{"compound": "an adlayer of Al(CH3) on Ru(10-15)", "system": "1.35 nm² cell", "method": "optB88-vdW//rev-vdW-DF2", "remark": "not checked against measurements", "mean energy of formation per adsorbate from Al(s), CH₄(g) and H₂(g) at 0.7 per nm² [eV]": -1.75, "mean energy of formation per adsorbate from Al(s), CH₄(g) and H₂(g) at 3.0 per nm² [eV]": -1.63, "mean energy of formation per adsorbate from Al(s), CH₄(g) and H₂(g) at 4.4 per nm² [eV]": -1.58, "mean energy of formation per adsorbate from Al(s), CH₄(g) and H₂(g) at 8.9 per nm² [eV]": -1.24, "mean energy of formation per adsorbate from Al(s), CH₄(g) and H₂(g) at 11.8 per nm² [eV]": -0.93}